Simulation summary

formula, symmetry, case, theory, Bader charge of the Ge atom (defect charge +4) [e], Bader charge of the Ge atom (defect charge -2) [e]
Bi3SbTe6, No. 166, "germanium atom occupying a tellurium lattice site, chemically ordered alloy, 6c position with a first shell of 3 Bi at a mean radius of 3.07 Å", r2SCAN+rVV10, 0.39, -0.17